V4Ni4SnSi3 (space group P-43m); vdW-DF-cx; DOS within ~0.4 eV of E_F 0.923 states/eV per atom; spin polarisation in the vicinity of the Fermi level 73.87 %; maximum atom-resolved spin moment 1.160 μB
Hf2Zr3TiN6 (space group Cm), +1% biaxial strain in the (001) plane; DFT (PBE); DOS within ~0.4 eV of E_F 0.351 states/eV per atom
ordered NbS₀.₅Se₁.₅ (space group P3̄m1, no. 164), in the Mo₂SSe₃ lattice; r2SCAN+rVV10 (remark: doubtful); DOS within ~0.4 eV of E_F 0.699 states/eV per atom
W4CoP (space group P4/mcc), on the lattice of Nb4CoP; DFT (PBE); DOS within ~0.4 eV of E_F 0.614 states/eV per atom
CoScSi (space group Pnma, no. 62), ε = -2.25% along [100], all other strain components zero; DFT (PBEsol) (remark: doubtful: the average over energy may be far from the value at the Fermi level itself, and can even change the other way); DOS within ~0.4 eV of E_F 0.535 states/eV per atom
NbSSe (space group P6̄m2, no. 187), P6̄m2 chemical order, 5% hetero-pairs; DFT-LDA (remark: doubtful); DOS within ~0.4 eV of E_F 0.699 states/eV per atom
Fe₃Ge₂Sn (space group P6̄m2, no. 187), FM ordering; DFT (PBE); DOS within ~0.4 eV of E_F 0.802 states/eV per atom; spin polarisation in the vicinity of the Fermi level -45.31 %; maximum atom-resolved spin moment 1.502 μB
B₃C₃MoNb₅ (space group P3m1, no. 156), under 2.5 GPa; r2SCAN meta-GGA; DOS within ~0.4 eV of E_F 0.413 states/eV per atom